| formula | case | theory | remark | energy of the segregated solute minus that of the solute on a substitutional site in bulk NiAl [eV] |
|---|---|---|---|---|
| Zr substituting for Ni at the Σ5 (210)[001] symmetric tilt grain boundary in NiAl with the CsCl structure | on a Ni site at a distance of 0.5 Å from the grain boundary plane, 1 solute atom per 0.73 nm² of boundary | DFT-r2SCAN | not checked against measurements; the solute has traded sites with a host atom; the solute relaxes over 1 Å off that site | -2.91 |